At the r2SCAN+rVV10//rev-vdW-DF2 level, the reaction Sc(cyclo[C(CH2)CHCHCHCH])* → Sc* + cyclo[C(CH2)CHCHCHCH]* on Al/Sc-terminated Al3Sc(111) precovered with 12.1 N per nm² (1.16 nm² cell) (remark: the same calculation in rev-vdW-DF2 missed its lab check on clean surfaces' barriers; the layer has a lower arrangement that the search missed; the surface itself rearranges; counts from the reactant's rearranged layer; the top may be too high, as its layer is in a higher form than the reactant's; may include a further rebuilding of the surface) shows a change in transition-state energy from the clean surface, with both energies relative to the gas of -1.57 eV. According to RPBE//rev-vdW-DF2, the reaction Ru(acac)2(CO)2* → Ru(acac)2(CO)* + CO* on Ru(0001) precovered with 7.5 H per nm² (1.59 nm² cell, acac: acetylacetonate) has a change in transition-state energy from the clean surface, with both energies relative to the gas of 0.49 eV. According to RPBE//rev-vdW-DF2, the reaction Ni(CH2CHCH2)(Cp)* → Ni(Cp)* + CH2CHCH2* on Al/Ni-terminated NiAl(110) precovered with 12.8 Al per nm² (0.94 nm² cell) (remark: DFT didn't follow the whole path; it binds differently on the clean surface; the clean surface's value is doubtful) has a change in transition-state energy from the clean surface, with both energies relative to the gas of -1.37 eV. According to optB88-vdW//rev-vdW-DF2, the formation of Rh* and F* from RhF* on the Rh(111) surface with B preadsorbed at an areal density of 23.8 nm⁻² (1.01 nm² cell) (remark: the same calculation in rev-vdW-DF2 missed its lab check on clean surfaces' barriers; the layer has a lower arrangement that the search missed; the saddle has no imaginary mode on a rigid slab; the surface itself rearranges; counts from the reactant's rearranged layer) has a change in transition-state energy from the clean surface, with both energies relative to the gas of -2.43 eV. At the RPBE//rev-vdW-DF2 level, the reaction MoCp(CO)2(NO)* → Mo(cyclo[CCHCHCHCH])(CO)2(NO)* + H* on Mo(110) precovered with 1.1 (Cp) per nm² (1.75 nm² cell) (remark: the barrier may be too high, as the path starts above the reactants' lowest state; the clean surface's value is doubtful) shows a change in transition-state energy from the clean surface, with both energies relative to the gas of 0.20 eV. At the r2SCAN+rVV10//rev-vdW-DF2 level, the reaction NH* + O* → OH* + N* on Si-terminated CoSi2(111) precovered with 5.4 SiCl per nm² (1.12 nm² cell) (remark: the same calculation in rev-vdW-DF2 missed its lab check on clean surfaces' barriers; only an estimate, as no saddle converged; the top lies below the separated reactants or products) shows a change in transition-state energy from the clean surface, with both energies relative to the gas of -0.07 eV. At the optB88-vdW//rev-vdW-DF2 level, the reaction Ir(EtCp)(cod)* → Ir(cod)* + (EtCp)* on Ir(111) precovered with 5.0 O per nm² (1.61 nm² cell, cod: 1,5-cyclooctadiene) (remark: the same calculation in rev-vdW-DF2 missed its lab check on clean surfaces' barriers; the saddle is mainly another motion than the bond's breaking; the clean surface's value is doubtful) shows a change in transition-state energy from the clean surface, with both energies relative to the gas of -0.15 eV. At the RPBE//rev-vdW-DF2 level, the reaction Co(Me-amd)2* → Co(CH3NC(CH3)NCH2)(Me-amd)* + H* on Co/Si-terminated CoSi(100) precovered with 6.4 Cl per nm² (1.56 nm² cell, Me-amd: N,N'-dimethylacetamidinate) (remark: the clean surface was searched harder than the layer; it binds differently on the clean surface) shows a change in transition-state energy from the clean surface, with both energies relative to the gas of 4.02 eV. At the r2SCAN+rVV10//rev-vdW-DF2 level, the reaction Cu(hfac)2* → Cu(CF3C(O)CC(CF3)O)(hfac)* + H* on Al-terminated θ-CuAl2(001) precovered with 21.9 Cu per nm² (1.83 nm² cell, hfac: hexafluoroacetylacetonate) (remark: the same calculation in rev-vdW-DF2 missed its lab check on clean surfaces' barriers; the surface itself rearranges; counts from the reactant's rearranged layer; the layer is metastable; it binds differently on the clean surface) shows a change in transition-state energy from the clean surface, with both energies relative to the gas of 1.43 eV. According to r2SCAN+rVV10//rev-vdW-DF2, the reaction H2* → 2 H* on Si-terminated tetragonal MoSi2(112) precovered with 16.9 F per nm² (1.24 nm² cell) (remark: the same calculation in rev-vdW-DF2 missed its lab check on clean surfaces' barriers; the barrier may be too high, as the path starts above the reactants' lowest state; the surface itself rearranges; the layer rearranges into a higher form than its reference, and a lower one may exist; may include a further rebuilding of the surface; the saddle is mainly another motion than the bond's breaking; it binds differently on the clean surface) has a change in transition-state energy from the clean surface, with both energies relative to the gas of 0.57 eV.